optB86b-vdW run on Si4H, sheet, Br substitution at the outermost H sites finished: E_vac − E_CBM = 4.6 eV
PBE run on indium nitride (InN), (110) film, ≈11 Å thick, In → B substitution at the outermost In sites finished: E_vac − E_CBM = 5.8 eV